Calculated properties

Crystal, Case, Theory, Remark, Result
a bilayer of GaSe-type GaInS2 (S-In-Ga-S from the bottom) on ZrS2 in AbC BccB stacking, "sites lettered from the bottom, anions in capitals, strained to a common lattice", HSE06-D3(BJ) on r2SCAN+rVV10 geometries, not checked against measurements, electrostatic potential offset between vacuum plateaus (top minus bottom) 424.8 mV
pristine Cu2O(111), "C atom (in CH3O3S; bonded to 3 H and S) of reacted MeSO3H (split into CH3O3S (on Cu) and H (on O)), coverage 0.81 per nm²", r2SCAN ΔSCF on r2SCAN+rVV10 geometries, "not checked against measurements; another termination may be more stable; the surface is metastable, as it has a lower form; includes a rearrangement of the slab; other products may be lower", initial-state part of the C 1s shift (relative to C bonded to 3 H and S in gaseous MeSO3H) 0.09 eV
quartz-type GeO2, "H interstitial, net spin 1 μB at charge 0 and 0 μB at charge -1", DD-r2SCAN, one charge is never the lowest (negative U), "generalized coordinate change ΔQ, charge states 0/-1 9.68 amu^½ Å; ΔR_max between charge states 0 and -1 0.91 Å"
amorphous ternary oxide containing indium and zinc in a mole ratio of 1 to 2, "O atom (bonded to 2 In and 1 Zn; to 2 In and 2 Zn without the defect; 2.44 Å from the defect) at an O vacancy (charge +2; the missing O was bonded to 2 In and 2 Zn; nearest metals Zn at 1.9 Å, In at 1.9 Å, Zn at 2.0 Å, In at 2.5 Å and Zn at 3.0 Å)", r2SCAN, "not checked against measurements; a learned potential made the glass; without the cell's charged background, about 0.2 eV higher per unit of positive charge; with the core hole its sign may differ", "initial-state O 1s binding energy relative to the average for oxygen in the defect-free film -0.42 eV; O 1s binding energy shift without final-state effects, relative to the same atom in the absence of the defect -0.22 eV"
"fluorinated monoclinic HfO2(001), with 7.6 bridging F per nm², then modified (O replaced by 2 F: 0.9 per nm²)", "recoil ejection of HfF3 from the surface, kick along the outward normal to the group HfF3 as a whole with ligands that it shared with its neighbours, which has 4 Hf-O and 3 F-Hf bonds to the surface and whose Hf lies 2.30 Å below the highest atom, 1.06 nm² cell at 0 K, one trajectory after a recoil of 23.94 eV, the departing fragment being the kicked atoms with any ligands that hung on them, less any that have broken away", r2SCAN molecular dynamics, "may be off, as the trajectory didn't conserve energy well", retarding force on the leaving fragment at 109.7 fs 3.50 eV/Å; retarding force on the leaving fragment at 132.56 fs 1.93 eV/Å; retarding force on the leaving fragment at 155.92 fs 3.80 eV/Å; retarding force on the leaving fragment at 183.44 fs 0.95 eV/Å; retarding force on the leaving fragment at 214.03 fs 1.34 eV/Å; retarding force on the leaving fragment at 246.94 fs 0.66 eV/Å
Ru(0001)-(2×2) with 0.25 ML of O in hcp sites, "Cl atom (in CH3ClSi; bonded to Si, and to Ru of the surface) of reacted SiMeCl3 (split into CH3ClSi (on O and Ru) and 2 × Cl (on Ru)), coverage 0.99 per nm²", r2SCAN+rVV10, other products may be lower, bonded Cl–Si distance 2.24 Å; bond length between adsorbate Cl and surface Ru 2.53 Å; vertical distance above the highest heavy atom of the adsorbate-free surface 1.3 Å
amorphous ternary oxide containing indium and gallium in a mole ratio of 3 to 1, "O atom (bonded to 3 In and 1 Ga; 3.59 Å from the defect) at interstitial H (charge +1; as a hydroxyl; nearest metals In at 2.4 Å, In at 2.6 Å, In at 2.6 Å, In at 2.8 Å and In at 2.9 Å)", HSE06 on r2SCAN geometries, such values missed their lab check; a learned potential made the glass, ¹⁷O NMR quadrupolar coupling parameter C_Q 1.62 MHz
"H-transfer step from adsorbed H2O2 to the Pt(111) surface, H2O2* → OOH* + H*", -, r2SCAN+rVV10//rev-vdW-DF2, the same calculation in rev-vdW-DF2 missed its lab check, activation energy (Ea) relative to the adsorbed reactant state 0.53 eV; TS energy vs. gas-phase reactant -0.13 eV
oxidation of GeH3-H at its Ge-H bond by NH3-containing aqueous H2O2, "3 further explicit waters, etchant at 1 mol/L, its parts already together, one-step oxidation", LC-ωPBE-D3(BJ)/SMD//B3LYP-D4, this method missed its lab check, "relative Gibbs energy of the pre-reactive complex (25 °C, separated reactants as zero) 23.5 kJ mol⁻¹; Gibbs free energy of activation from the separated reactants, Ge–O and H–O forming, Ge–H and O–O breaking, H transferred, T = 25 °C 186.3 kJ mol⁻¹; ΔG of the product complex vs. separated reactants (25 °C) -335.0 kJ mol⁻¹"
V_Ga near the interface of pseudomorphic Al0.25Ga0.75N on GaN(0001), "1.0 Å into the Al0.25Ga0.75N from interface 2, the N face, (000-1), of GaN against Al0.25Ga0.75N, at a site bonded to 4 N", TASK, one site in one model; the defect moves or rebonds away from this site; not converged with the cell's size; the same calculation in HSE06 missed its lab check, Fermi level position above the GaN VBM where the stable charge state changes between +3 and 0 0.03 eV
gas-phase dissociative ionization e⁻ + CrCp(OH) → CrCp + OH⁺ + 2 e⁻, -, CCSD(T)//ωB97X-D3(BJ), not checked against measurements, thermochemical threshold at 0 K 17.63 eV
Al(C2H5)Br adsorbed on Al-terminated D023-ZrAl3(110), -, rev-vdW-DF2, -, net adsorbate charge (Bader partitioning of the electron density) -0.56 e; Δφ on adsorption at 1.47 nm² per adsorbate 0.09 eV; highest adsorbate normal-mode frequency (harmonic approximation) 2981 cm-1